Computed values

Mg2TaN3 (Cmc21) | r2SCAN shifted to the HSE06 gap | index of refraction for a-polarized light (589 nm): 2.32 | n_b(589 nm): 2.24 | n_c(589 nm): 2.27
CsSrMnS4 (P2_1/m) | r2SCAN+rVV10 shifted to the HSE06 gap | refractive index (589 nm, 22° from c): 2.27 | n_b(589 nm): 2.54 | refractive index at 589 nm for light polarized at 43° to a: 2.55
Ba2Gd2O5 (P4mm) | r2SCAN shifted to the HSE06 gap | index of refraction at 589 nm for light polarized perpendicular to the c-axis: 1.97 | n_c(589 nm): 2.00
C24H30CdN4O10S2 (C2) | r2SCAN+rVV10 shifted to the HSE06 gap | refractive index (589 nm, 47° from c): 1.61 | n_b(589 nm): 1.77 | refractive index at 589 nm for light polarized at 15° to a: 1.80
Na3BiCl6 (R-3) | r2SCAN shifted to the HSE06 gap + SOC | index of refraction at 589 nm for light polarized perpendicular to the c-axis: 1.87 | n_c(589 nm): 1.92
C9H9N3O2 (P-1) | r2SCAN+rVV10 shifted to the HSE06 gap | refractive index at 589 nm nearly normal to the ac plane: 1.57 | refractive index at 589 nm for light polarized at 20° to a: 2.09 | refractive index (589 nm, 33° from c): 2.57
CaNpO2(SeO3)2 (P-1) | r2SCAN shifted to the HSE06 gap | refractive index (589 nm, 33° from c): 1.86 | refractive index at 589 nm for light polarized at 34° to a: 1.93 | real part of the refractive index at 589 nm with the electric field 20° off the b axis: 1.96
Ca2ZnBi2 (Cmc2_1) | r2SCAN+rVV10 shifted to the HSE06 gap | index of refraction for a-polarized light (589 nm): 4.80 | n_b(589 nm): 4.86 | n_c(589 nm): 4.61
Li3SrCuN2 (I4_1md) | r2SCAN shifted to the HSE06 gap | index of refraction at 589 nm for light polarized perpendicular to the c-axis: 2.85 | n_c(589 nm): 2.66
Rb2Y2PaS6 (C2/m) | r2SCAN+rVV10 shifted to the HSE06 gap | index of refraction at 589 nm for light polarized perpendicular to the ab-plane: 2.06 | n_b(589 nm): 2.55 | index of refraction for a-polarized light (589 nm): 2.56
Rb2NaTiBr6 (C2/m) | r2SCAN+U+rVV10 shifted to the HSE06 gap | n_b(589 nm): 1.84 | refractive index at 589 nm for light polarized at 64° to a: 1.86 | refractive index (589 nm, 19° from c): 1.88
ordered K0.5Na0.5OH (I4/mcm) | r2SCAN shifted to the HSE06 gap | index of refraction at 589 nm for light polarized perpendicular to the c-axis: 1.53 | n_c(589 nm): 1.51
RbV2O6H (C2/c) | r2SCAN shifted to the HSE06 gap | n_c(589 nm): 1.77 | n(589 nm) for E ⊥ bc: 1.84 | n_b(589 nm): 1.85
KAsO3 (potassium metaarsenate) (P2_12_12_1) | r2SCAN shifted to the HSE06 gap | index of refraction for a-polarized light (589 nm): 1.58 | n_b(589 nm): 1.65 | n_c(589 nm): 1.61
Li2TeI6 (R-3) | r2SCAN shifted to the HSE06 gap + SOC | index of refraction at 589 nm for light polarized perpendicular to the c-axis: 3.75 | n_c(589 nm): 3.56
V3Cl8 (C2/m) | r2SCAN+U+rVV10 shifted to the HSE06 gap | refractive index at 589 nm for light polarized at 7° to a: 1.57 | n_b(589 nm): 1.74 | 589 nm index of refraction with vibration direction nearly normal to (001): 1.98
Na4DySc3Te8 (R-3m) | r2SCAN+rVV10 shifted to the HSE06 gap | index of refraction at 589 nm for light polarized perpendicular to the c-axis: 3.75 | n_c(589 nm): 2.90
NaGaSiO4 (P63) | r2SCAN shifted to the HSE06 gap | index of refraction at 589 nm for light polarized perpendicular to the c-axis: 1.60 | n_c(589 nm): 1.58
AgPbBrCl2 (P21/m) | r2SCAN+rVV10 shifted to the HSE06 gap | 589 nm index of refraction with vibration direction nearly normal to (001): 2.18 | refractive index at 589 nm for light polarized at 6° to a: 2.23 | n_b(589 nm): 2.24
BaV8O21 (P-1) | r2SCAN shifted to the HSE06 gap | real part of the refractive index at 589 nm with the electric field 20° off the b axis: 2.29 | refractive index (589 nm, 24° from c): 2.38 | refractive index at 589 nm for light polarized at 21° to a: 2.45
Ti4Sn(PO4)6 (R-3) | r2SCAN shifted to the HSE06 gap | index of refraction at 589 nm for light polarized perpendicular to the c-axis: 1.93 | n_c(589 nm): 1.99
Na2MoO2F4 (P21/c) | r2SCAN shifted to the HSE06 gap | n_b(589 nm): 1.56 | refractive index (589 nm, 41° from c): 1.60 | refractive index at 589 nm for light polarized at 39° to a: 1.76
C11H17FN8O3 (P-1) | r2SCAN+rVV10 shifted to the HSE06 gap | refractive index (589 nm, 56° from c): 1.48 | refractive index (589 nm, 41° from c): 1.85 | real part of the refractive index at 589 nm with the electric field 30° off the b axis: 1.95
Ba2UAs3 (C2/m) | r2SCAN+rVV10 shifted to the HSE06 gap | refractive index at 589 nm nearly parallel to a*: 3.31 | n_b(589 nm): 3.27 | refractive index (589 nm, 3° from c): 3.18
SrBiCoRuO6 (Pc) | r2SCAN+U shifted to the HSE06 gap | refractive index (589 nm, 50° from c): 3.13 | n_b(589 nm): 3.26 | refractive index at 589 nm for light polarized at 16° to a: 3.30
CdC4N2H4Cl2 (C2/m) | r2SCAN+rVV10 shifted to the HSE06 gap | refractive index (589 nm, 18° from c): 1.70 | n_b(589 nm): 1.86 | refractive index at 589 nm for light polarized at 14° to a: 1.97
CsY(BH4)4 (I4_1/a) | r2SCAN shifted to the HSE06 gap | index of refraction at 589 nm for light polarized perpendicular to the c-axis: 1.58 | n_c(589 nm): 1.57
Sr4PtO6 (R-3c) | r2SCAN shifted to the HSE06 gap | index of refraction at 589 nm for light polarized perpendicular to the c-axis: 2.07 | n_c(589 nm): 2.10
AgPd2F6 (C2/m) | r2SCAN shifted to the HSE06 gap | n(589 nm) for E ⊥ bc: 1.31 | n_c(589 nm): 1.83 | n_b(589 nm): 3.30
Cu3Fe2(SeO3)6 (P2_1/c) | r2SCAN+U shifted to the HSE06 gap | refractive index (589 nm, 44° from c): 1.97 | n_b(589 nm): 2.00 | refractive index at 589 nm for light polarized at 38° to a: 2.07
C20H14N2O8 (P-1) | r2SCAN+rVV10 shifted to the HSE06 gap | refractive index at 589 nm for light polarized at 32° to a: 1.51 | real part of the refractive index at 589 nm with the electric field 36° off the b axis: 2.04 | refractive index (589 nm, 27° from c): 2.36
CaCdFeF6 (P4_2nm) | r2SCAN+U shifted to the HSE06 gap | index of refraction at 589 nm for light polarized perpendicular to the c-axis: 1.51 | n_c(589 nm): 1.53